r2SCAN predicts that Bi3GaO6 (bismuth gallium oxide) (P21/c, No. 14) has a θD from elastic constants of 327.8 K.
PBEsol gives Ti2FePt (P4/mmm) a θD from elastic constants of 325.8 K.
PBEsol gives Ba2CuZn (R3m) a θD from elastic constants of 118.0 K.
PET-OMat-S (machine-learned potential) gives Li5Y3 (Amm2) a θD from elastic constants of 241.7 K.
PET-OMat-S (machine-learned potential) gives ordered ScTe0.75Se0.25 (Pm-3m, No. 221) a θD from elastic constants of 240.0 K.
PBEsol gives Hf2ZrN (hafnium zirconium nitride) (Pnna, No. 52) a θD from elastic constants of 363.9 K.
PBEsol predicts that intermetallic BaPdZn2 (Cmcm, No. 63) has a θD from elastic constants of 205.7 K.
PET-OMat-S (machine-learned potential) gives PbSi2Ge3 (C2221) a θD from elastic constants of 295.9 K.
PET-OMat-S (machine-learned potential) predicts that Cu2NiGeO5 (C2/m, No. 12) has a θD from elastic constants of 407.9 K.
PBEsol gives SrPdO3 (strontium palladium oxide) (Cmcm, No. 63) a θD from elastic constants of 476.9 K.
PBEsol gives RuWO5 (ruthenium tungsten oxide) (Amm2, No. 38) a θD from elastic constants of 529.0 K.
r2SCAN predicts that Ca2Au2Mg3ZnGa2 (C2, No. 5) has a θD from elastic constants of 283.8 K.